DFT results

According to DFT-PBEsol, monoclinic ordered Sc₀.₆Ga₀.₂Al₀.₂N (space group Cm, No. 8) has a mean bond length between the Sc site and its 5 nearest neighbours of 2.199 Å.